With r2SCAN0, we obtain for Bi1 Mn1 O4 (I41/amd) (uudd state) a magnetic moment per atom of 0.00 μ_B/atom. Calculations on Cr3 Fe1 (Cmcm) with r2SCAN meta-GGA (remark: doubtful) yield a spin polarization ratio near the Fermi energy of 20.35 % and a maximum local spin moment of 3.013 μ_B. Calculations on As2 In5 N1 Sb2 (R3m) with MACE-MPA-0 (machine-learned potential) (remark: without LO-TO splitting) yield a highest Γ-point phonon frequency of 486 cm⁻¹. Calculations on Al1 As2 In2 Sb1 (P-3m1) with revTPSS yield a mean density of states in a window of roughly ±0.2 eV centred on EF of 0.443 states/eV per atom. With DFT-LDA, we obtain for Ni2 Si1 V1 (Pmc21) (remark: doubtful: it includes the strain energy of another functional's geometry) an enthalpy of formation of -0.31 eV per atom. Calculations on Au1 Ca2 I1 O2 (R-3m) (+0.75% isotropic strain within the (10-10) plane) with r2SCAN meta-GGA yield a median ħω of optical transitions of 6.997 eV, an E_strained − E_unstrained of 0.644 meV atom⁻¹ and a ⟨σ∥⟩ (tension positive) of 0.767 GPa. Calculations on Ag2 Al1 Ga1 Ge1 O6 (C2) with DFT-LDA (remark: doubtful: it includes the strain energy of another functional's geometry) yield an enthalpy of formation of -1.84 eV per atom. Calculations on CuFeO2 (C2/m) (+1.2% biaxial strain in the (001) plane) with MACE-MPA-0 (machine-learned potential) (remark: doubtful) yield an E_strained − E_unstrained of 2.332 meV atom⁻¹ and a ⟨σ∥⟩ (tension positive) of 2.543 GPa. With HSE06 hybrid DFT, we obtain for Hf4Te3Se5 (Pm) a calculated energy band gap of 0.66 eV. With r2SCAN+rVV10, we obtain for CdSbO2F (P21/m) a calculated minimum direct energy gap of 2.453 eV. With DFT (PBEsol), we obtain for Ir4CuNi3 (Pmm2) a V/N of 12.6 Å³/atom. Calculations on Au1 Rh1 Se2 (P63/mmc) with LAK yield a mh* (harmonic average over directions) of 1.109 m_0.